Calculated properties

With AM05, we obtain for hexagonal Pt2Si3 (P63/mmc, #194) a mean density of states in a window of roughly ±0.2 eV centred on EF of 0.293 states/eV per atom.